First-principles data

CCSD(T)//ωB97X-D3(BJ) gives the metathesis reaction SnCl₂ + Ga(CH₃)₃ → Sn(CH₃)Cl + Ga(CH₃)₂Cl in the gas phase (remark: not checked against measurements) a reaction enthalpy at 298 K of 5.2 kJ/mol.
PW6B95-D3(BJ)//ωB97X-D3(BJ) gives the gas-phase ligand exchange SiHCl3 + SiF4 → SiHCl2F + SiClF3 (remark: not checked against measurements) a reaction enthalpy at 298 K of 5.5 kJ/mol.
ωB97M-V//ωB97X-D3(BJ) predicts that the oxidative addition RhCl₃(g) + Si₂H₆(g) → Rh(SiH₃)₂Cl₃(g) (remark: this method missed its lab check on transition metals' reaction enthalpies; a ground state's spin is unsure; a species has a lower, rearranged form; an atom bridges the metal and another atom in the product; a species is a high-lying triplet, not what would really form) has a reaction enthalpy at 298 K of -109.2 kJ/mol, a Gibbs energy of reaction at 100 °C and 1 bar of -51.7 kJ/mol, a Gibbs energy of reaction at 200 °C and 1 bar of -35.6 kJ/mol, a Gibbs energy of reaction at 300 °C and 1 bar of -19.5 kJ/mol and a Gibbs energy of reaction at 400 °C and 1 bar of -3.6 kJ/mol.
PW6B95-D3(BJ)//ωB97X-D3(BJ) predicts that the gas-phase abstraction Rh(MeCp)(chd) + F → Rh(cyclo[C(CH2)CHCHCHCH])(chd) + HF (chd: 1,3-cyclohexadiene) (remark: the same calculation in ωB97M-V missed its lab check on transition metals' reaction enthalpies) has a reaction enthalpy at 298 K of -185.4 kJ/mol.
r2SCAN-D4//ωB97X-D3(BJ) predicts that the gas-phase protolysis HfCl4 + CH3SH → Hf(CH3S)Cl3 + HCl (remark: the same calculation in ωB97M-V missed its lab check on transition metals' reaction enthalpies) has a reaction enthalpy at 298 K of 64.6 kJ/mol.
PW6B95-D3(BJ)//ωB97X-D3(BJ) predicts that the insertion reaction SiCl₄ + SiHCl → SiHCl₂SiCl₃ in the gas phase has a reaction enthalpy at 298 K of -192.2 kJ/mol.
RPBE//PBE0-D3(BJ) predicts that the gas-phase reaction CH2CNCCH → CHCNC + CH2 (remark: not checked against measurements) has a reaction enthalpy at 298 K of 397.7 kJ/mol.
PBE0-D3(BJ)//ωB97X-D3(BJ) predicts that the gas-phase ligand exchange Nb((CH3)3CN)(N(CH3)2)3 + SiH(CH3)3 → NbH((CH3)3CN)(N(CH3)2)2 + Si(CH3)3(N(CH3)2) (remark: not checked against measurements) has a reaction enthalpy at 298 K of 34.1 kJ/mol.
ωB97M-V//ωB97X-D3(BJ) predicts that the gas-phase abstraction Ir(Me-amd)(CO)2 + Cl → Ir(CH3NC(CH2)NCH3)(CO)2 + HCl (Me-amd: N,N'-dimethylacetamidinate) (remark: this method missed its lab check on transition metals' reaction enthalpies) has a reaction enthalpy at 298 K of -28.4 kJ/mol, a Gibbs energy of reaction at 100 °C and 1 bar of -36.0 kJ/mol, a Gibbs energy of reaction at 200 °C and 1 bar of -38.6 kJ/mol, a Gibbs energy of reaction at 300 °C and 1 bar of -41.5 kJ/mol and a Gibbs energy of reaction at 400 °C and 1 bar of -44.4 kJ/mol.
r2SCAN-D4//ωB97X-D3(BJ) predicts that the gas-phase protolysis Ni(acac)2 + CH3CH(CH3)OH → Ni(CH3CH(CH3)O)(acac) + Hacac (Hacac: acetylacetone (enol), acac: acetylacetonate) (remark: the same calculation in ωB97M-V missed its lab check on transition metals' reaction enthalpies; a ground state's spin is unsure) has a reaction enthalpy at 298 K of 93.7 kJ/mol.
r2SCAN-D4//ωB97X-D3(BJ) gives the gas-phase protolysis Pt(CH3)3Cp + HCl → Pt(CH3)3Cl + CpH (remark: the same calculation in ωB97M-V missed its lab check on transition metals' reaction enthalpies) a reaction enthalpy at 298 K of 32.7 kJ/mol.
PBE0-D3(BJ)//ωB97X-D3(BJ) predicts that the metathesis reaction Ti(CH₃)₂Br₂ + Al(CH₃)₃ → Ti(CH₃)₃Br + Al(CH₃)₂Br in the gas phase (remark: not checked against measurements) has a reaction enthalpy at 298 K of 19.5 kJ/mol.
r2SCAN-D4//ωB97X-D3(BJ) predicts that the gas-phase protolysis Ti(CH3CH(CH3)O)4 + HCOOH → Ti(CH3CH(CH3)O)3(HCOO) + CH3CH(CH3)OH (remark: the same calculation in ωB97M-V missed its lab check on transition metals' reaction enthalpies) has a reaction enthalpy at 298 K of -9.0 kJ/mol.
r2SCAN-D4//ωB97X-D3(BJ) gives the gas-phase protolysis W(CH3)6 + HI → W(CH3)5I + CH4 (remark: the same calculation in ωB97M-V missed its lab check on transition metals' reaction enthalpies) a reaction enthalpy at 298 K of -143.8 kJ/mol.
r2SCAN-D4//ωB97X-D3(BJ) predicts that Ir(Me-amd)(CO)₂ + OH → Ir(CH₃NC(CH₃)NCH₂)(CO)₂ + H₂O in the gas phase (Me-amd: N,N'-dimethylacetamidinate) (remark: the same calculation in ωB97M-V missed its lab check on transition metals' reaction enthalpies) has a reaction enthalpy at 298 K of -131.6 kJ/mol.
PW6B95-D3(BJ)//ωB97X-D3(BJ) predicts that the gas-phase protolysis W(OH)Cl5 + H2O → W(OH)2Cl4 + HCl (remark: the same calculation in ωB97M-V missed its lab check on transition metals' reaction enthalpies) has a reaction enthalpy at 298 K of -19.3 kJ/mol.